Calculated properties

Task: estimate the GFN1-xTB (tight binding) result for AsGa4P2Sb (#38).
Answer: bulk modulus B0 63 GPa

Q: What does PBE+D2 give for SiGe (Cm) (remark: doubtful: it includes the strain energy of another functional's geometry)?
A: The formation energy per atom is 0.02 eV per atom.

Q: What does SevenNet-l3i5 (machine-learned potential) give for Hg2Si2Sr (#44)?
A: The atomic volume is 23.3 Å^3/atom.

Q: What does SevenNet-0 (machine-learned potential) give for HfTaN2 (C2)?
A: The atomic volume is 11.3 Å^3/atom.

Task: estimate the CHGNet 0.3.0 (machine-learned potential) result for O4TiZr (#119).
Answer: frequency of the lowest Γ-point optical mode (negative values denote imaginary frequencies) -229.8 cm^-1

Q: What does PBE give for CoNiO6Sr2 (#123) ((100)-plane biaxial strain: -3.6%)?
A: The atomic volume is 10.9 Å^3/atom.

Task: estimate the GFN1-xTB (tight binding) result for an ultrathin sheet of S4Se2W3 (biaxial in-plane strain ε = +3%).
Answer: strain-induced change in total energy 21.39 meV atom⁻¹ and mean in-plane 2D stress (positive = tensile) 3.582 N/m

Task: estimate the PW91 result for O4TiW (#119).
Answer: DOS within ~0.2 eV of EF 0.338 states/eV per atom

Q: What does PBEsol give for BePbS2 (#156)?
A: The formation energy per atom is -0.55 eV per atom.

Q: What does r²SCAN give for half-Heusler BiCoZr (+1.5% [110] uniaxial strain)?
A: The strain-induced change in total energy is 2.156 meV atom⁻¹ and the uniaxial normal stress (compression negative) is 2.396 GPa.

Q: What does GFN1-xTB (tight binding) give for Si3Sn (#115) (+3% equibiaxial strain in (001), other strain components zero) (remark: without LO-TO splitting)?
A: The highest optical phonon frequency at Γ is 399 cm^-1.

Task: estimate the HSE06@PBE result for In2AlP2Sb (I-4m2) (+1.5% biaxial strain in the (001) plane, other dimensions held).
Answer: theoretical smallest direct gap 0.753 eV

Task: estimate the rev-vdW-DF2 result for AuLiSb (#215).
Answer: DOS within ~0.4 eV of EF 0.456 states/eV per atom and configurational energy (F-43m ordering taken as zero) 85.19 meV atom⁻¹

Task: estimate the GW (G0W0 from LDA) result for CuAu-ordered AlAs2Ga (#115) ((001)-plane biaxial strain: -0.5%).
Answer: theoretical energy gap 1.32 eV

Task: estimate the LDA result for Co12TaTi3 (#166).
Answer: DOS within ~0.4 eV of EF 1.242 states/eV per atom

Task: estimate the HSE06@PBE result for Hf2OS3 (#4) (+2.4% equibiaxial strain in (001), other strain components zero).
Answer: theoretical energy gap 2.36 eV

Q: What does PBE+D3(BJ) give for In8S3Se5 (#156)?
A: The hole conductivity effective mass (directional harmonic mean) is 0.157 m0.

Q: What does PBE give for AlO6Y3 (#8)?
A: The a-axis length is 13.82 Å, the lattice constant b is 3.486 Å, the unit-cell parameter c is 5.982 Å, the density is 4.827 g/cm3, the average nearest-neighbor distance is 2.063 Å and the lattice parameter β (conventional cell) is 111.6 deg.

Task: estimate the PBEsol result for CdMg2O4Zn (#115) (-2% [110] uniaxial strain).
Answer: hole conductivity effective mass (directional harmonic mean) 0.684 m0, strain-induced change in total energy 0.703 meV atom⁻¹ and uniaxial normal stress (compression negative) -0.910 GPa

Task: estimate the r²SCAN+D3(BJ) result for 4H-S2Sn.
Answer: a-axis length 3.658 Å, unit-cell parameter c 11.90 Å, density 4.403 g/cm3 and average nearest-neighbor distance 2.569 Å
Measurements on S2Sn (P63mc) find a = 3.65, c = 11.8 Å (berndtite-4H). Measurements on S2Sn (hexagonal, P-3m1) find a density of 4.5 g/cm³.

Task: estimate the PET-OMat-S (machine-learned potential) result for GaSb.
Answer: isotropic shear modulus μ (Hill approximation) 30.08 GPa, Hill-averaged Young's modulus 74.00 GPa, elastic constant C11 74.13 GPa, elastic constant C12 31.41 GPa, elastic constant C44 37.85 GPa and Poisson's ratio (Hill) 0.230
Experiment gives it a shear modulus of 35.4 GPa (zincblende, isotropic polycrystal average), a Young's modulus of 76 GPa (cubic, 298 K), a C11 of 88.5 GPa (ZnS type, single crystal, adiabatic), a C12 of 40.4 GPa (single crystal, 298 K, adiabatic), a C44 of 43.25 GPa and a Poisson's ratio of 0.31 (zincblende).

Task: estimate the SevenNet-l3i5 (machine-learned potential) result for W2MoGe3Si3 (Cm) (-1.5% biaxial strain in the (001) plane).
Answer: strain-induced change in total energy 7.654 meV atom⁻¹ and avg. in-plane stress (+ = tension) -5.737 GPa

Q: What does HSE06+D3(BJ) give for a sheet of GeAsSe (+2% biaxial strain in its plane)?
A: The theoretical smallest direct gap is 2.632 eV.

Task: estimate the HSE06@PBE result for AsS9Sb2Tl9 (#156) ((11-20)-plane biaxial strain: +2%).
Answer: theoretical smallest direct gap 2.178 eV

Task: estimate the optB88-vdW+U result for CuCrO2 (C2/m).
Answer: magnetic moment per atom 0.00 μB per atom

Task: estimate the LAK result for Ge2O6SnZr (#160).
Answer: theoretical smallest direct gap 3.054 eV

Task: estimate the r²SCAN result for BCT-OZn.
Answer: theoretical smallest direct gap 1.194 eV
Experiment gives OZn (adamantine, P63mc) a band gap of 3.3 eV (300 K).

Task: estimate the PBE result for Mg2SSe (P-4m2) (+2% biaxial strain in the (001) plane).
Answer: avg. in-plane stress (+ = tension) 0.818 GPa

Task: estimate the PBEsol result for Tl5Ga3 (C2/m).
Answer: a-axis length 11.73 Å, lattice constant b 6.305 Å, unit-cell parameter c 6.240 Å, density 10.38 g/cm3, average nearest-neighbor distance 3.120 Å and lattice parameter β (conventional cell) 121.4 deg

Task: estimate the PBEsol result for BIn2N6Sc3 (#156).
Answer: atomic volume 10.7 Å^3/atom

Q: What does PET-MAD-S 1.6 (machine-learned potential) give for a sheet of ScSbSe2Te2?
A: The formation energy per atom is -0.62 eV per atom.

Task: estimate the PBEsol result for CoCuPd (#164) ((0001)-plane biaxial strain: -0.75%) (remark: doubtful).
Answer: avg. in-plane stress (+ = tension) -2.948 GPa